a-HfO₂ with F coverage of 6.7 nm⁻², F atom (bonded to Si, and to Hf of the surface; one of 3 alike) of intact adsorbed SiF4, surface coverage 0.84 nm⁻²
functional: r2SCAN ΔSCF on r2SCAN+rVV10 geometries
remark: its lab check passed, but had no case like this; one small patch, and a learned potential made the glass; the surface is metastable, as it has a lower form; a bond of the surface opens
F 1s core-level binding energy (CLBE, from the surface's pre-adsorption vacuum level, aligned to one measured peak): 691.86 eV

hydroxylated hexagonal La₂O₃(0001) (10.0 OH/nm²), F atom (bonded to La of the surface; accepting 3 H bonds from O) of reacted F2 (split into 2 × F (on La)), surface coverage 0.83 nm⁻²
functional: PBEsol ΔSCF on r2SCAN+rVV10 geometries
remark: its lab check passed, but had no case like this; one of several forms of this termination; the surface is metastable, as it has a lower form; other products may be lower; a little less sure, as it converged slowly
F 1s core-level binding energy (CLBE, from the surface's pre-adsorption vacuum level, aligned to one measured peak): 686.74 eV

NH₂- and NH-covered beta-phase Si₃N₄(0001) (6.0 and 6.0 per nm², respectively), F atom (in C5H4F3O2, which has no bond to the surface; bonded to C; one of 3 alike) of reacted trifluoroacetylacetone (enol) (split into C5H4F3O2 (with no bond to the surface) and H (on N)), surface coverage 0.67 nm⁻²
functional: r2SCAN ΔSCF on r2SCAN+rVV10 geometries
remark: its lab check passed, but had no case like this; other products may be lower
F 1s core-level binding energy (CLBE, from the surface's pre-adsorption vacuum level, aligned to one measured peak): 691.83 eV

amorphous Al2O3 with 7.2 OH per nm², F atom (in a molecule with no bond to the surface; bonded to C; one of 8 alike) of intact adsorbed octafluorocyclobutane, coverage 0.90 per nm²
functional: PBEsol ΔSCF on r2SCAN+rVV10 geometries
remark: its lab check passed, but had no case like this; one small patch, and a learned potential made the glass; the surface is metastable, as it has a lower form; a bond of the surface opens
F 1s core-level binding energy (CLBE, from the surface's pre-adsorption vacuum level, aligned to one measured peak): 693.25 eV

bare Cu(111), F atom (bonded to S; F-S 1.69 Å; one of 2 alike) of intact adsorbed SF4, coverage 1.14 per nm²
functional: PBEsol ΔSCF on r2SCAN+rVV10 geometries
remark: its lab check passed, but had no case like this
F 1s core-level binding energy relative to EF (calibrated against one experimental peak): 684.94 eV

amorphous InGaZnO₄ with an amorphous SiO₂ overlayer (model #2), added F atom (bonded to 1 Si at 1.57 Å; 2.8 Å into the amorphous SiO2 from the interface) at an O vacancy with added 2 F (charge 0; 5.3 Å into the amorphous SiO2 from the interface) in a stack
functional: PBEsol ΔSCF on HSE06 geometries
remark: atoms' shifts narrowly missed their lab check; one small model of the interface
F 1s core-level binding energy referenced to the a-InGaZnO₄ VBM (calibrated against one experimental line): 684.91 eV

CH₃-terminated Si(111) (one CH₃ per surface Si atom), F atom (bonded to Si of the surface) of reacted F2 (split into CH3F (with CH3 from the slab, with no bond to the surface) and F (on Si)), surface coverage 0.87 nm⁻²
functional: PBEsol ΔSCF on r2SCAN+rVV10 geometries
remark: other products may be lower
F 1s core-level binding energy (CLBE, from the surface's pre-adsorption vacuum level, aligned to one measured peak): 689.40 eV

ZrO₂(1̄11) (monoclinic, hydroxylated, bridging OH at 4.5 nm⁻²), F atom (bonded to C; accepting an H bond from O; one of 3 alike) of intact adsorbed hexafluorobutadiene, surface coverage 0.75 nm⁻²
functional: r2SCAN ΔSCF on r2SCAN+rVV10 geometries
remark: its lab check passed, but had no case like this; less sure, as electrons probably drifted into a level that the hole pulls down
F 1s core-level binding energy (CLBE, from the surface's pre-adsorption vacuum level, aligned to one measured peak): 691.47 eV

pristine AlN(101̄0), F atom (bonded to C, and to Al of the surface; F-C 1.50 Å, F-surface Al 1.95 Å) of intact adsorbed hexafluoroacetylacetone (enol), surface coverage 1.08 nm⁻²
functional: r2SCAN ΔSCF on r2SCAN+rVV10 geometries
remark: its lab check passed, but had no case like this; at best metastable, as a reacted form is lower
F 1s core-level binding energy (CLBE, from the surface's pre-adsorption vacuum level, aligned to one measured peak): 692.82 eV